Crystal, Space group, Case, Theory, Result
AlGaPt10P2, No. 47, -1.5% strain applied along the [100] axis, WC, density of states N(E) averaged over approximately E_F ± 0.4 eV 0.204 states/eV per atom
Sn3HfSe8, No. 164, under biaxial strain of -1.2% in the (0001) plane, PBE+D3(BJ), ε_⊥ (normal to the (0001) plane) 1.184 %